Computed values

Hf1 La2 N2 S2 [P-6m2] by r2SCAN => cell parameter a 3.688 angstrom, lattice parameter c 12.01 angstrom, mass density 6.436 g cm⁻³, ⟨d_NN⟩ 2.488 angstrom